First-principles data

r2SCAN+rVV10 gives Hf0.5Zr0.5O2:(V,N) in the polar Pca2₁ phase, 6.25% cation-site V and 3.12% anion-site N (stress-free, one quasi-random Hf15Zr15V2O62N2 cell, uniform polarization reversal with the polar and spacer layers swapping roles) (remark: this method missed its lab check; another path to the same state is lower; real films switch at far lower fields) a forward intrinsic coercive field (maximum-slope estimate from the switching path) of 11.8 MV/cm and an intrinsic switching field from the maximum slope of the energy path, backward of 10.4 MV/cm.
HISS predicts that an O vacancy near the interface of amorphous HfO2 on amorphous InGa3Zn2O8 (5.0 Å into the amorphous InGa3Zn2O8 from interface 2, at a site bonded to 2 Ga + 1 In, Fermi level at the VBM of amorphous InGa3Zn2O8, against O2 molecules) (remark: one site in one model; not checked against measurements) has a defect formation energy in charge state 0 of 4.20 eV.
r2SCAN meta-GGA gives interstitial H in amorphous In-Ga oxide (In:Ga = 3:1) (charge +1, as a hydroxyl whose O is bonded to Ga at 2.05 Å, In at 2.15 Å, with the next O 1.98 Å from H) (remark: a learned potential made the glass; this method's wavenumbers just missed their lab check) an O-H stretching mode frequency (harmonic) of 3607 1/cm, an oxygen–hydrogen bond length of 0.973 Å and a Bader charge on H of 0.58 e.
B2GP-PLYP-D3(BJ)//ωB97X-D3(BJ) gives gaseous FeCpEt(CO)⁻ (doublet, rearranged, anion of: carbonyl(cyclopentadienyl)(ethyl)iron) (remark: spin-contaminated) an electronic energy of the quartet relative to the doublet of 0.08 eV.
PBEsol + Boltzmann transport with a constant mean free path predicts that Zr3As2 (Pnma) (r2SCAN structure, axes b < c < a) (remark: not checked against measurements) has a transverse orbital magnetoresistance Δρ/ρ at Bλ = 100 T nm (averaged over three axes) of 5.2 %, a transverse orbital magnetoresistance Δρ/ρ at Bλ = 1000 T nm (averaged over three axes) of 100 %, a longitudinal orbital MR ratio [ρ(B) − ρ(0)]/ρ(0) at Bℓ = 100 T nm, three-axis mean of 2.3 % and a longitudinal orbital MR ratio [ρ(B) − ρ(0)]/ρ(0) at Bℓ = 1000 T nm, three-axis mean of 31 %.
HSE06 hybrid DFT gives Pt_Si in diamond cubic Si (charge -1, spin 1/2, about C1 symmetry, nucleus: Si with 4 Si at 2.35 to 2.36 Å, 3.73 Å from the atom with the most spin) (remark: not the lowest state that a search found; the ground state is unsure; the isotropic part lacks core polarization) an isotropic HFCC of ²⁹Si of -32.8 MHz and a b(²⁹Si) (A∥ = a + 2b) of -3.58 MHz.
a mean-field microkinetic model on rev-vdW-DF2 (worse than guessing on published processes) gives thermal ALD of Ru on Ru(0001) from Ru(dmpd)2, then O2 (doses: 10 Pa for 2 s then 100 Pa for 10 s, with 5 s purges, dmpd: 2,4-dimethylpentadienyl) (remark: this model missed its lab check; the model has no sink for the precursor's carbon, so any that stays limits growth; no growth of Ru, with solid RuO2 favoured; that may be false, as this functional puts deposition too far uphill) a net Ru GPC at 100 °C of 0.00 atoms/nm² and a net Ru GPC at 200 °C of 0.059 atoms/nm².
HSE06 hybrid DFT predicts that interstitial H next to interstitial N in wurtzite AlN (P63mc) (in its lowest form at each charge) (remark: not checked against measurements) has a (+1/0) charge transition level above the VBM at -1.5% hydrostatic volume change of 1.866 eV, a (+1/0) charge transition level above the VBM at +1.5% hydrostatic volume change of 1.907 eV, a (+1/0) charge transition level above the VBM at -2% biaxial strain in the (001) plane of 1.810 eV, a (+1/0) charge transition level above the VBM at +2% biaxial strain in the (001) plane of 1.692 eV, a thermodynamic transition level (+1/0) relative to the valence band maximum, uniaxial stress along [100] giving -1% strain, energetically preferred orientation of 1.902 eV and a thermodynamic transition level (+1/0) relative to the valence band maximum, uniaxial stress along [100] giving +1% strain, energetically preferred orientation of 1.876 eV.
PBEsol on r2SCAN geometries gives an additional gallium atom in the amorphous Al2O3 matrix (Fermi level at mid-gap) (remark: not checked against measurements; a learned potential made the glass; this method may prefer other sites) a stable charge state q of 1 e.
PBE0-D3(BJ)/SMD//B3LYP-D4 predicts that the Si-C bond-breaking step in wet etching of low-k SiCOH (modeled by the SiF3-CH3 cluster) by aqueous OH⁻ (6 further explicit waters, etchant at 1 mol/L, associative path) (remark: this method missed its lab check) has a Gibbs free energy of activation ΔG‡ at 25 °C for the greatest climb from the reactants or any previously reached minimum of 135.0 kJ mol⁻¹ and a per-bond log10 TST rate (rate in s⁻¹) for 1 M etchant at T = 25 °C of -10.9.
RPBE ΔSCF on r2SCAN+rVV10 geometries predicts that a C atom (bonded to H and 2 C; one of 5 alike) of intact adsorbed PhSH on bare Cu(111) (coverage 1.14 per nm²) (remark: its lab check passed, but had no case like this) has a C 1s binding energy (referenced to the Fermi level, calibrated to one measured line) of 284.50 eV.
r2SCAN+rVV10 gives a shorted capacitor of monoclinic (P21/c) ZrO2 (001) between Ti-ended TiN(111) electrodes (8 cation planes thick, clamped to the polar phase's lattice, twofold axis a along the polar phase's long axis, rock-salt TiN strained to fit the film, abrupt single-domain model, at the wider of its two interfaces) (remark: not checked against measurements; the film reconstructed here) a distance between the film's outermost cation plane and the first electrode plane of 2.67 Å, an electrode rumpling (first atomic layer) of 0.16 Å, an electrode Bader charge (half nearest the interface) of 5.93 e/nm², an average net Bader charge of the outermost O in the film of -1.42 e and a max. height of film O above the film's terminating cation layer of 1.49 Å.
B2GP-PLYP-D3(BJ)//ωB97X-D3(BJ) gives the gas-phase dissociation ClNO → NCl + O (remark: not checked against measurements) a dissociation energy at 0 K of 5.19 eV.
PBEsol on rescaled r2SCAN geometries gives a free-standing 2.33 nm thick (100) film of TiN (Fm-3m) (11 atomic layers, 300 K, current along [011]) (remark: not checked against measurements) a ballistic conductance per unit width at E − EF = -0.2 eV of 34.1 G₀/nm, a ballistic conductance per unit width at E − EF = -0.1 eV of 35.5 G₀/nm, a ballistic conductance per unit width at E − EF = +0.1 eV of 37.1 G₀/nm and a ballistic conductance per unit width at E − EF = +0.2 eV of 38.1 G₀/nm.
r2SCAN meta-GGA predicts that a Ga atom (neighbours O at 1.86, 1.93 and 1.94 Å; nearest metal Zn at 2.84 Å; 1.7 Å from the defect) with the most spin in its sphere at an O vacancy (charge +1; the missing O was bonded to 1 Ga and 3 Zn; nearest metals Ga at 1.7 Å, Zn at 2.1 Å, Zn at 2.4 Å, Zn at 2.7 Å and Zn at 3.3 Å) in amorphous In-Ga-Zn oxide (In:Ga:Zn = 1:3:6) (remark: not checked against measurements; a learned potential made the glass; this method's Ga and In couplings were 30 to 70% too small in two measured radicals; the isotropic part lacks core polarization; this form is never the stable one in HSE06) has an isotropic component of the ⁶⁹Ga hyperfine coupling tensor of 2775 MHz, a smallest-magnitude principal value of the ⁶⁹Ga hyperfine tensor of 2717 MHz, a principal value of A(⁶⁹Ga) with the second-largest magnitude of 2720 MHz and a gallium-69 principal hyperfine parameter A of largest magnitude of 2887 MHz.
scalar-relativistic CCSD(T) predicts that the isolated neutral O–Tc diatomic system (lowest electronic state found, relative to the separate atoms) (remark: not checked against measurements) has an interaction energy at a separation of 0.3 Å of 2699.7 eV, an interaction energy at a separation of 0.35 Å of 1831.7 eV, an interaction energy at a separation of 0.4 Å of 1290.8 eV, an interaction energy at a separation of 0.45 Å of 939.1 eV, an interaction energy at a separation of 0.5 Å of 697.3 eV and an interaction energy at a separation of 0.6 Å of 386.2 eV.
scalar-relativistic ωB97M-V predicts that the isolated neutral Cl–V diatomic system (lowest electronic state found, spin-unrestricted) (remark: unlike r2SCAN's) has a number of excess majority-spin electrons at a distance of 1.1 Å of 4, a number of excess majority-spin electrons at a distance of 1.2 Å of 2, a number of excess majority-spin electrons at a distance of 1.3 Å of 2, a number of excess majority-spin electrons at a distance of 1.4 Å of 2, a number of excess majority-spin electrons at a distance of 1.5 Å of 2 and a number of excess majority-spin electrons at a distance of 1.6 Å of 2.
RPBE//rev-vdW-DF2 predicts that CH2N_ads → CH2_ads + N_ads on silicon-terminated tetragonal WSi2(112) (remark: not checked against measurements; the surface itself rearranges) has a reaction energy relative to isolated adsorbed species, without coadsorbate interactions of -0.40 eV.
r2SCAN meta-GGA gives glide on (001) with slip vector 1/2[110] in MgO (Fm-3m) (between atomic planes 2.10 Å apart) (remark: not checked against measurements) an unstable SFE with out-of-plane relaxation only of 2037 mJ/m², a normalized displacement at the GSFE curve maximum, with atoms relaxed only normal to the fault plane of 0.5 and a τ_max (relaxed only along the normal) of 27.63 GPa.
RPBE//rev-vdW-DF2 gives decomposition of adsorbed CH2CC to adsorbed CH2 and adsorbed C2 on the Mo(111) surface an energy barrier for the surface reaction from the adsorbed initial state of 0.96 eV.
rev-vdW-DF2 predicts that CH2NCH2 adsorbed on the Ni/Si-terminated NiSi(111) surface has a q_Bader(ads) of -1.64 e, a ΔΦ_ads at an area of 1.16 nm² per adsorbate of -0.40 eV and a highest adsorbate normal-mode frequency (harmonic approximation) of 3006 1/cm.
rev-vdW-DF2 gives solid Ru(C18H30)(cod) (C18H30 has SMILES CCc1c(CC)c(CC)c(CC)c(CC)c1CC) (molecular crystal, space group P-1, 2 formula units per primitive cell) (remark: this method missed its lab check on differences between like compounds; this functional's sublimation energies depend on the pseudopotentials) a static energy of sublimation ΔE_sub, phonons and molecular vibrations excluded of 149.5 kJ mol⁻¹, a Δ_subH at 298 K (approximated by static Δ_subE − 2RT) of 144.5 kJ mol⁻¹, a static sublimation energy without molecular relaxation of 157.1 kJ mol⁻¹ and an energy of the gas-phase optimised molecule relative to the isolated molecule in its crystal conformation of -7.6 kJ mol⁻¹.
ωB97X-D3(BJ) gives gaseous GeHF⁻ (doublet, anion of: fluorogermylene) a r(Ge-H) of 1.628 Å, a r(Ge-F) of 1.856 Å and a F–Ge–H valence angle of 94 deg.
LAK on r2SCAN geometries predicts that an O atom (bonded to 1 In and 3 Zn; 2.46 Å from the defect) at an O vacancy holding two H (charge +2; as one H on metal and a hydroxyl; the missing O was bonded to 3 In and 1 Zn; nearest metals Zn at 2.1 Å, In at 2.1 Å, In at 2.2 Å, In at 2.7 Å and Zn at 2.8 Å) in amorphous indium-zinc oxide (1:3 In:Zn) (remark: such values missed their lab check; a learned potential made the glass) has a ¹⁷O quadrupolar coupling constant C_Q of 1.38 MHz.